compound; space group; method; calculated band gap [eV]
Ti10Hg7N6; P63/mmc; DFT-r2SCAN; 0.00
LaBO3; C2/c; HSEsol; 6.58